| compound | space group | case | functional | result |
|---|---|---|---|---|
| Ta2ReRu (110) surface | Fm-3m | t_film = 4.5 Å | GGA-PBE | mean distance to the closest neighbouring atom 2.607 angstrom; z_max − z_min of the slab's atomic positions 2.152 angstrom; smallest interatomic separation 2.606 angstrom |
| MoP (11-20) surface | P-6m2 | t_film = 6.5 Å | GGA-PBE | mean distance to the closest neighbouring atom 2.414 angstrom; z_max − z_min of the slab's atomic positions 5.121 angstrom; smallest interatomic separation 2.379 angstrom |
| ordered Ga0.8Al0.2Sb (11-20) surface | R3m | t_film = 6.5 Å | GGA-PBEsol | mean distance to the closest neighbouring atom 2.647 angstrom; z_max − z_min of the slab's atomic positions 4.883 angstrom; smallest interatomic separation 2.632 angstrom |
| PbF2 | - | (001) thin film, thickness ≈ 8 Å, Cd substituted for the outermost Pb | GGA-PBEsol | mean distance to the closest neighbouring atom 2.272 angstrom; z_max − z_min of the atomic positions 5.747 angstrom; shortest interatomic distance between a substituted site and the remainder of the film 2.151 angstrom |
| LiAgSe (100) surface | P21 | t_film = 8.2 Å | GGA-PBEsol | mean distance to the closest neighbouring atom 2.517 angstrom; z_max − z_min of the slab's atomic positions 7.824 angstrom; smallest interatomic separation 2.457 angstrom |
| TaNbCN (11-20) surface | R3m | t_film = 4.7 Å | GGA-PBEsol | mean distance to the closest neighbouring atom 2.129 angstrom; z_max − z_min of the slab's atomic positions 3.176 angstrom; smallest interatomic separation 2.065 angstrom |
| rhombohedral Bi2Se3 | R-3m | sheet, 2 layers | r2SCAN+D3(BJ) | mean distance to the closest neighbouring atom 2.895 angstrom; z_max − z_min of the atomic positions 16.78 angstrom; average layer spacing d_avg 9.794 angstrom |
| ordered ZnSe0.5Te0.5 (11-20) surface | P3m1 | t_film = 6.3 Å | r²SCAN | mean distance to the closest neighbouring atom 2.452 angstrom; z_max − z_min of the slab's atomic positions 4.685 angstrom; smallest interatomic separation 2.376 angstrom |